Compound	System	Functional	Remark	Charge-state +1 formation energy (E$_F$ at the VB maximum) [eV]	E$_{form}$ (E$_F$ at midgap) [eV]
hexagonal CdSe	interstitial silver, growth conditions chosen to minimise the dopant's formation energy, Ag chemical potential 0 eV referenced to the element	r2SCAN+rVV10 with HSE06 band edges	a lower state may be missing; not checked against measurements	-0.24	0.55